Calculated properties

Within r2SCAN+rVV10, a surface O atom (bonded to H and 2 Hf; accepting an H bond from O, donating an H bond to O; 0.2 Å below the adsorbate-free surface's top heavy atom) beside reacted acetylacetone (enol) (split into C5H7O2 (on Hf) and H (on O)) on hydroxylated monoclinic HfO2(001), with 7.6 bridging OH per nm² (coverage 0.95 per nm²) (remark: other products may be lower) is found to have a bonded O–H distance of 1.01 Å, a shortest O-Hf bond distance of 2.12 Å, a longest O–Hf bond of 2.14 Å, a hydrogen-bond distance to the H of the donor O–H group of 1.73 Å and a H-bond distance between its own H and the accepting O atom of 1.60 Å. Within r2SCAN+rVV10, an O atom (in C6H20HfN3O3Sn; bonded to H and Sn; accepting an H bond from O) of the adsorbed product of the step Sn-O-H* + Hf(NMe2)4 → Sn-O-Hf(NMe2)3* + HNMe2 (earlier: SnCl4 binds at O-H and loses Cl as HCl, then H2O replaces the grafted group's Cl with OH, releasing HCl (three times)) on α-cristobalite SiO2(101) with 4.9 single silanols per nm² (coverage 0.61 per nm²) (remark: the product may have lower forms) is found to have a bonded O–H distance of 0.96 Å, a bonded O–Sn distance of 2.00 Å, a hydrogen-bond distance to the H of the donor O–H group of 1.70 Å and a height above the topmost non-hydrogen atom of the adsorbate-free surface of 1.2 Å. A surface O atom (bonded to H and Al, and to Zn of the adsorbate; 0.2 Å below the adsorbate-free surface's top heavy atom) beside reacted ZnEt2 (split into C2H5Zn (on O) and C2H5 (on Al)) on amorphous Al₂O₃ with 7.2 OH groups/nm² (areal coverage of 0.45 per square nanometer) was studied in r2SCAN+rVV10 (remark: one small patch, and a learned potential made the glass; the surface is metastable, as it has a lower form; other products may be lower), where its bonded O–H distance equals 0.96 Å, its bonded O–Al distance equals 1.74 Å and its d(O–Zn_ads) equals 2.21 Å. A surface O atom (bonded to H and 3 Mg, and to Hf of the adsorbate; donating an H bond to Cl; 0.2 Å above the adsorbate-free surface's top heavy atom; one of 3 alike) beside intact adsorbed HfCl4 on hydroxylated MgO(111), with 13.1 bridging OH per nm² (coverage 1.09 per nm²) was studied in r2SCAN+rVV10, where its bonded O–H distance equals 0.97 Å, its shortest O-Mg bond distance equals 2.08 Å, its longest O–Mg bond equals 2.31 Å, its d(O–Hf_ads) equals 2.27 Å and its H-bond distance between its own H and the accepting Cl atom equals 2.21 Å.